CV3 (Cmcm) / r2SCAN / calculated band-gap energy 0.00 eV